GGA-PBEsol gives orthorhombic strontium magnesium zinc fluoride (SrMgZn₂F₈) (space group Cmmm) (+1.6% (001) biaxial strain) a lowest optical phonon at the zone centre (negative if imaginary) of 51.44 cm⁻¹, a mean electronic relative permittivity of 2.316 and a long-wavelength refractive index (mean over directions) of 1.522. r²SCAN gives tetragonal magnesium mercury telluride (MgHgTe₂) (space group P4̄m2) (+1% (001) biaxial strain) a lowest optical phonon at the zone centre (negative if imaginary) of 32.16 cm⁻¹. DFT-LDA gives LaAuO (space group P4/nmm) a lowest optical phonon at the zone centre (negative if imaginary) of 49.87 cm⁻¹. r²SCAN predicts that monoclinic Ta₅Mo intermetallic (space group C2/m) (lattice parameters set to V₅Mo values) has a lowest optical phonon at the zone centre (negative if imaginary) of 140.7 cm⁻¹. optB88-vdW gives hexagonal niobium telluride (NbTe) (space group P6̄m2) a lowest optical phonon at the zone centre (negative if imaginary) of 212.3 cm⁻¹. r²SCAN predicts that rhombohedral Ga₃Al₂PAs₄ (space group R3m) has a lowest optical phonon at the zone centre (negative if imaginary) of 49.14 cm⁻¹. r²SCAN gives orthorhombic YRhIn₂ intermetallic (space group Cmcm) (+0.8% (100) biaxial strain) a lowest optical phonon at the zone centre (negative if imaginary) of 80.61 cm⁻¹. rVV10 gives W4SeTe7 (space group Cm) (-1.6% uniaxial strain along [001]) a lowest optical phonon at the zone centre (negative if imaginary) of 20.46 cm⁻¹. PET-MAD-S 1.6 (machine-learned potential) gives rutile SnO₂ (space group P4₂/mnm) (+1.5% (100) biaxial strain) a lowest optical phonon at the zone centre (negative if imaginary) of 122.5 cm⁻¹. GGA-PBEsol gives tetragonal Ti₂ZnGa intermetallic (space group P4/mmm) a lowest optical phonon at the zone centre (negative if imaginary) of 154.7 cm⁻¹. GGA-PBEsol predicts that Ni3AgN (space group Pm-3m) has a lowest optical phonon at the zone centre (negative if imaginary) of 151.8 cm⁻¹. DFT-LDA gives orthorhombic lithium tin oxide (Li₂SnO₃) (space group Cmmm) a lowest optical phonon at the zone centre (negative if imaginary) of 211.1 cm⁻¹.